At the PBE0-D3(BJ)/SMD//B3LYP-D4 level, the aqueous reaction HF + GeF(SiH3)3 → GeF2(SiH3)2 + SiH4 (undissociated molecules at 1 mol/L in pure water, no explicit solvent) (remark: checked against only a few measurements; the continuum hydrates HF too weakly) shows a Gibbs energy of reaction at 25 °C of -34.8 kJ/mol.
At the ωB97M-V/SMD//B3LYP-D4 level, the transformation of Si(CH₃)₃(NHSiH₃) + H₃PO₄ into Si(CH₃)₃(OP(O)(OH)₂) + SiH₃(NH₂) with H2O as the solvent (undissociated species, c = 1 mol/L, pure H2O as implicit solvent only) (remark: checked against only a few measurements) shows a Gibbs energy of reaction at 25 °C of -49.4 kJ/mol and an electronic energy of reaction of -53.8 kJ/mol.
At the r²SCAN-D4/SMD//B3LYP-D4 level, the aqueous reaction H3PO4 + Si(OH)3(OSi(OH)2(OSi(OH)3)) → Si(OH)2(OSi(OH)3)(OP(O)(OH)2) + Si(OH)4 (undissociated species, c = 1 mol/L, pure H2O as implicit solvent only) (remark: checked against only a few measurements) shows a Gibbs energy of reaction at 25 °C of 0.4 kJ/mol.
At the DLPNO-CCSD(T)/CBS//B3LYP-D4 plus ωB97M-V/SMD solvation level, the reaction H₂O₂ + GeH(SiH₃)₃ → H₂O + Ge(OH)(SiH₃)₃ in aqueous solution (undissociated species, c = 1 mol/L, pure H2O as implicit solvent only) (remark: checked against only a few measurements) shows a Gibbs energy of reaction at 25 °C of -348.8 kJ/mol.
According to ωB97M-V/C-PCM//B3LYP-D4, the aqueous reaction HF + H7F2N3Si3 (SMILES F[Si]1(F)N[SiH2]N[SiH2]N1) → SiF3(NHSiH2NHSiH2NH2) (undissociated molecules at 1 mol/L in pure water, no explicit solvent) (remark: checked against only a few measurements) has a Gibbs energy of reaction at 25 °C of -42.2 kJ/mol.
According to ωB97M-V/SMD//B3LYP-D4, the reaction SiF(GeH₃)₃ + H₂O₂ → SiF(GeH₃)₂(OGeH₃) + H₂O in aqueous solution (undissociated species, c = 1 mol/L, pure H2O as implicit solvent only) (remark: checked against only a few measurements) has a Gibbs energy of reaction at 25 °C of -448.8 kJ/mol and an electronic energy of reaction of -463.4 kJ/mol.
At the LC-ωPBE-D3(BJ)/SMD//B3LYP-D4 level, the reaction HBr + Te(GeH₃)(GeH₂OH) → TeH(GeH₃) + GeH₂Br(OH) in aqueous solution (undissociated species, c = 1 mol/L, pure H2O as implicit solvent only) (remark: checked against only a few measurements) shows a Gibbs energy of reaction at 25 °C of -24.8 kJ/mol.
At the LC-ωPBE-D3(BJ)/SMD//B3LYP-D4 level, the reaction Si(NH₂)₂(OSiH₃)(NHSiH₃) + H₃PO₄ → SiH₃(NH₂) + Si(NH₂)₂(OSiH₃)(OP(O)(OH)₂) in water (undissociated species, c = 1 mol/L, pure H2O as implicit solvent only) (remark: checked against only a few measurements) shows a Gibbs energy of reaction at 25 °C of -60.3 kJ/mol.
At the DLPNO-CCSD(T)/CBS//B3LYP-D4 plus ωB97M-V/SMD solvation level, the reaction HF + SiF₂(OH)(OSiH₃) → SiH₃(OH) + SiF₃(OH) in aqueous solution (undissociated species, c = 1 mol/L, pure H2O as implicit solvent only) (remark: checked against only a few measurements; the continuum hydrates HF too weakly) shows a Gibbs energy of reaction at 25 °C of -18.5 kJ/mol.
At the ωB97M-V/SMD//B3LYP-D4 level, the aqueous reaction HF + H14Si9 (SMILES [SiH2]1[SiH]2[SiH2][SiH]3[SiH2][SiH]1[SiH2][SiH]3[SiH2]2) → H15FSi9 (SMILES F[SiH]1[SiH2][SiH]2[SiH2][SiH2][SiH2][SiH]([SiH2]1)[SiH2]2) (undissociated species, c = 1 mol/L, pure H2O as implicit solvent only) (remark: checked against only a few measurements; the continuum hydrates HF too weakly) shows a Gibbs energy of reaction at 25 °C of -72.1 kJ/mol and an electronic energy of reaction of -100.7 kJ/mol.
At the ωB97M-V/SMD//B3LYP-D4 level, the reaction H₃PO₄ + SiH₂(OH)(SiH₃) → H₂O + P(O)(OH)₂(OSiH₂SiH₃) in aqueous solution (undissociated species, c = 1 mol/L, pure H2O as implicit solvent only) (remark: checked against only a few measurements) shows a Gibbs energy of reaction at 25 °C of 2.4 kJ/mol and an electronic energy of reaction of -16.3 kJ/mol.
According to PBE0-D3(BJ)/SMD//B3LYP-D4, the aqueous reaction HF + [BF3(OH)]⁻ → [BF4]⁻ + H2O (undissociated species, c = 1 mol/L, pure H2O as implicit solvent only) (remark: ωB97M-V favors borates' fluorination far too much, to judge by measurements; the continuum hydrates HF too weakly) has a Gibbs energy of reaction at 25 °C of -49.4 kJ/mol.
According to LC-ωPBE-D3(BJ)/SMD//B3LYP-D4, the aqueous reaction H4O6Si4 (SMILES O1[SiH]2O[SiH]3O[SiH]1O[SiH](O2)O3) + H3PO4 → H7O10PSi4 (SMILES O=P(O)(O)O[SiH]1O[SiH]2O[SiH](O)O[SiH](O2)O1) (undissociated species, c = 1 mol/L, pure H2O as implicit solvent only) (remark: checked against only a few measurements) has a Gibbs energy of reaction at 25 °C of -53.7 kJ/mol.
According to LC-ωPBE-D3(BJ)/SMD//B3LYP-D4, the aqueous reaction HF + H14N6Si4 (SMILES N[Si]1(N)N[SiH2]N[SiH2]N[SiH2]N1) → SiF(NH2)2(NHSiH2NHSiH2NHSiH2NH2) (undissociated species, c = 1 mol/L, pure H2O as implicit solvent only) (remark: checked against only a few measurements; the continuum hydrates HF too weakly) has a Gibbs energy of reaction at 25 °C of -52.8 kJ/mol.
According to ωB97M-V/SMD//B3LYP-D4, the reaction Br₂ + SiF₂(SiH₃)₂ → SiF₂Br(SiH₃) + SiH₃Br in aqueous solution (undissociated species, c = 1 mol/L, pure H2O as implicit solvent only) (remark: checked against only a few measurements) has a Gibbs energy of reaction at 25 °C of -298.1 kJ/mol and an electronic energy of reaction of -299.4 kJ/mol.
At the r²SCAN-D4/SMD//B3LYP-D4 level, the reaction H₂O₂ + GeF(OH)₃ → HF + Ge(OH)₃(OOH) in aqueous solution (undissociated species, c = 1 mol/L, pure H2O as implicit solvent only) (remark: checked against only a few measurements; the continuum hydrates HF too weakly) shows a Gibbs energy of reaction at 25 °C of 42.0 kJ/mol.
According to DLPNO-CCSD(T)/CBS//B3LYP-D4 plus ωB97M-V/SMD solvation, the aqueous reaction HOCl + Si(OH)3(SiH3) → HCl + Si(OH)3(OSiH3) (undissociated molecules at 1 mol/L in pure water, no explicit solvent) (remark: checked against only a few measurements) has a Gibbs energy of reaction at 25 °C of -467.3 kJ/mol.
At the r²SCAN-D4/SMD//B3LYP-D4 level, the aqueous reaction HF + H13FSi9 (SMILES F[Si]12[SiH2][SiH]3[SiH2][SiH]([SiH2][SiH]1[SiH2]3)[SiH2]2) → H14F2Si9 (SMILES F[Si]1(F)[SiH2][SiH]2[SiH2][SiH2][SiH2][SiH]([SiH2]2)[SiH2]1) (undissociated species, c = 1 mol/L, pure H2O as implicit solvent only) (remark: checked against only a few measurements; the continuum hydrates HF too weakly) shows a Gibbs energy of reaction at 25 °C of -103.6 kJ/mol.
At the PBE0-D3(BJ)/SMD//B3LYP-D4 level, the reaction H₂O + SiH(OH)(GeH₃)₂ → Si(OH)₂(GeH₃)₂ + H₂ in aqueous solution (undissociated species, c = 1 mol/L, pure H2O as implicit solvent only) (remark: checked against only a few measurements) shows a Gibbs energy of reaction at 25 °C of -67.1 kJ/mol.
According to ωB97M-V/SMD//B3LYP-D4, the aqueous reaction Si(CH3)2(OSiH3)2 + H3PO4 → Si(CH3)2(OSiH3)(OP(O)(OH)2) + SiH3(OH) (undissociated molecules at 1 mol/L in pure water, no explicit solvent) (remark: checked against only a few measurements) has a Gibbs energy of reaction at 25 °C of 5.0 kJ/mol and an electronic energy of reaction of -4.1 kJ/mol.
At the ωB97M-V/C-PCM//B3LYP-D4 level, the reaction H₃PO₄ + GeF(OH)₃ → HF + P(O)(OH)₂(OGe(OH)₃) in water (undissociated species, c = 1 mol/L, pure H2O as implicit solvent only) (remark: checked against only a few measurements) shows a Gibbs energy of reaction at 25 °C of 26.6 kJ/mol.
According to DLPNO-CCSD(T)/CBS//B3LYP-D4 plus ωB97M-V/SMD solvation, the reaction H₂O₂ + Ge(OH)₃(SiH₃) → H₂O + Ge(OH)₃(OSiH₃) in aqueous solution (undissociated species, c = 1 mol/L, pure H2O as implicit solvent only) (remark: checked against only a few measurements) has a Gibbs energy of reaction at 25 °C of -454.4 kJ/mol.
At the ωB97M-V/C-PCM//B3LYP-D4 level, the reaction H₂O + Zr(OH)₃(OHf(OH)₃) → Hf(OH)₄ + Zr(OH)₄ in aqueous solution (undissociated species, c = 1 mol/L, pure H2O as implicit solvent only) (remark: checked against only a few measurements) shows a Gibbs energy of reaction at 25 °C of -0.4 kJ/mol.
At the LC-ωPBE-D3(BJ)/SMD//B3LYP-D4 level, the reaction SiF(OSiH₃)₃ + H₃PO₄ → HF + Si(OSiH₃)₃(OP(O)(OH)₂) in water (undissociated species, c = 1 mol/L, pure H2O as implicit solvent only) (remark: checked against only a few measurements; the continuum hydrates HF too weakly) shows a Gibbs energy of reaction at 25 °C of 32.9 kJ/mol.